DFT results

Calculations on La5Pd2Al in #140 with r²SCAN yield a G of 13.6 GPa, a modulus of elasticity in tension of 37.1 GPa, a Poisson coefficient of 0.37, a density ρ of 6.68 g/cc, an inverse volume compressibility of 46.5 GPa and a universal anisotropy index A^U of 0.14. Calculations on Sb2S in #164 with r2SCAN+rVV10 yield a G of 21.4 GPa, a modulus of elasticity in tension of 53.6 GPa, a Poisson coefficient of 0.25, a density ρ of 5.57 g/cc, an inverse volume compressibility of 28.6 GPa and a universal anisotropy index A^U of 3.0. With r²SCAN, we obtain for La6ScIn5 in #10 a G of 20.2 GPa, a modulus of elasticity in tension of 52.6 GPa, a Poisson coefficient of 0.30, a density ρ of 6.58 g/cc, an inverse volume compressibility of 42.2 GPa and a universal anisotropy index A^U of 1.5. With r²SCAN, we obtain for Sc8IrIn2 in #71 a G of 40.3 GPa, a modulus of elasticity in tension of 102 GPa, a Poisson coefficient of 0.27, a density ρ of 5.24 g/cc, an inverse volume compressibility of 72.5 GPa and a universal anisotropy index A^U of 0.24. Calculations on LaAuInGa in #216 with r²SCAN yield a G of 10.2 GPa, a modulus of elasticity in tension of 29.2 GPa, a Poisson coefficient of 0.43, a density ρ of 9.31 g/cc, an inverse volume compressibility of 72.2 GPa and a universal anisotropy index A^U of 0.45. Calculations on Sc2AuZn3 in #25 with r²SCAN yield a G of 51.9 GPa, a modulus of elasticity in tension of 132 GPa, a Poisson coefficient of 0.27, a density ρ of 7.61 g/cc, an inverse volume compressibility of 91.5 GPa and a universal anisotropy index A^U of 0.31. Calculations on CaB4 in #127 with r²SCAN yield a G of 122 GPa, a modulus of elasticity in tension of 287 GPa, a Poisson coefficient of 0.18, a density ρ of 2.65 g/cc, an inverse volume compressibility of 148 GPa and a universal anisotropy index A^U of 0.51. With r²SCAN, we obtain for ScIr2 in #194 a G of 84.5 GPa, a modulus of elasticity in tension of 227 GPa, a Poisson coefficient of 0.34, a density ρ of 14.4 g/cc, an inverse volume compressibility of 239 GPa and a universal anisotropy index A^U of 1.7. Calculations on SrPtZn2Sn in #44 with r²SCAN yield a G of 23.8 GPa, a modulus of elasticity in tension of 63.8 GPa, a Poisson coefficient of 0.34, a density ρ of 8.09 g/cc, an inverse volume compressibility of 64.4 GPa and a universal anisotropy index A^U of 0.96. With r²SCAN, we obtain for Mg2InGa8 in #123 a G of 13.9 GPa, a modulus of elasticity in tension of 38.5 GPa, a Poisson coefficient of 0.38, a density ρ of 5.67 g/cc, an inverse volume compressibility of 54.4 GPa and a universal anisotropy index A^U of 1.8. With r2SCAN+rVV10, we obtain for AlPS4 in #23 a G of 8.7 GPa, a modulus of elasticity in tension of 22.2 GPa, a Poisson coefficient of 0.28, a density ρ of 2.11 g/cc, an inverse volume compressibility of 12.0 GPa and a universal anisotropy index A^U of 14. With r²SCAN, we obtain for SrY(BO3)2 in #148 a G of 33.8 GPa, a modulus of elasticity in tension of 90.2 GPa, a Poisson coefficient of 0.33, a density ρ of 3.67 g/cc, an inverse volume compressibility of 86.4 GPa and a universal anisotropy index A^U of 1.6.